compound & space group & theory & remark & formation energy from the elements [eV per atom] & lab value \\
\hline
potassium lanthanum zirconium oxide KLaZr2O6 & I-42m & LAK & doubtful: it includes the strain energy of another functional's geometry & -3.56 & - \\
CdZnSSe & P3m1 & LAK & - & -0.88 & - \\
intermetallic RuNiCuAl3 & Amm2 & AM05 & - & -0.56 & - \\
potassium thallium bromide KTlBr2 & P-3m1 & PBE & - & -1.37 & - \\
WMoCSi & P3m1 & MACE-MPA-0 (machine-learned potential) & - & -0.06 & - \\
magnesium iridium phosphide MgIrP2 & R3m & PET-OMat-S (machine-learned potential) & - & -0.20 & - \\
MoReS3Te & P3m1 & PBE & doubtful: it includes the strain energy of another functional's geometry & -0.42 & - \\
Nb2Mo2S7Se & P3m1 & SevenNet-l3i5 (machine-learned potential) & doubtful: it includes the strain energy of another functional's geometry & -0.88 & - \\
kappa-Co3AlC & Pm-3m & PBEsol & - & -0.27 & - \\
scandium yttrium aluminum oxide ScY2AlO6 & P-6m2 & MACE-MPA-0 (machine-learned potential) & - & -3.52 & - \\
In2GaPAs2 & Immm & PET-OMat-S (machine-learned potential) & - & 0.01 & - \\
zirconium titanium oxide ZrTiO4 & I-4m2 & PBE & - & -3.20 & ZrTiO4 (Pbcn): formation enthalpy -2024.1 kJ/mol, or -3.4964 eV/atom (298 K) \\
Pd3Cd3As2 & Pm & PET-OMAD-S (machine-learned potential) & doubtful: it relaxed to a cell whose proportions differ from the given one's by over 8% & -0.23 & - \\
PbSi6C5Ge2 & R3m & LDA & doubtful: it includes the strain energy of another functional's geometry & 0.38 & - \\
titanium tin selenide TiSnSe4 & P2/m & LDA & - & -0.68 & - \\
Hf2TiCN2 & I4mm & PBE & doubtful: it includes the strain energy of another functional's geometry & -1.43 & - \\
YPdInO4 & I4mm & r2SCAN & doubtful: it includes the strain energy of another functional's geometry & -2.01 & - \\
Cd2SO & P4/mmm & r2SCAN & - & -0.79 & - \\
GeO2 & P42/nmc & PBE+D3(BJ) & - & -1.50 & GeO2 (phase not stated): formation enthalpy -128.6 kcal/mol (298 K) \\
intermetallic ScTaMo2 & P2/m & PBEsol & doubtful: it includes the strain energy of another functional's geometry & 0.11 & - \\
Si3C2Ge & Cm & PBE+D3 & - & 0.17 & - \\
Ga2Al3P4As & R3m & LAK & doubtful: it includes the strain energy of another functional's geometry & -0.65 & - \\
intermetallic IrPt & P-3m1 & MACE-MPA-0 (machine-learned potential) & - & 0.07 & - \\
silver copper antimonide AgCu2Sb & F-43m & PBEsol & - & 0.23 & - \\